| Crystal | Space group | Theory | Mean atomic volume [Å^3/atom] |
|---|---|---|---|
| Cd3HgZn2Te6 | Cm | PBE | 34.0 |